Computed values

| crystal | space group | theory | remark | hole eff. mass (directional harmonic avg.) [m0] |
|---|---|---|---|---|
| CsAuHgO<sub>2</sub> | Cmme | PBEsol | doubtful | 2.069 |